Formula; Space group; Theory; Result
Al3In3Y2; #47; r2SCAN; "mean net atomic charge of Y from Bader analysis 1.38 e; mean net atomic charge of In from Bader analysis -0.64 e; mean net atomic charge of Al from Bader analysis -0.28 e"
ScCuS2; #12; r2SCAN; "mean net atomic charge of Cu from Bader analysis 0.54 e; mean net atomic charge of Sc from Bader analysis 1.83 e; mean net atomic charge of S from Bader analysis -1.19 e"
Cs2AuICl6; I4/mmm; r2SCAN+rVV10; "mean net atomic charge of Cs from Bader analysis 0.90 e; mean net atomic charge of Au from Bader analysis 0.54 e; mean net atomic charge of I from Bader analysis 0.88 e; mean net atomic charge of Cl from Bader analysis -0.54 e"
Pd2Ag5; C2/c; r2SCAN; "mean net atomic charge of Pd from Bader analysis -0.19 e; mean net atomic charge of Ag from Bader analysis 0.07 e"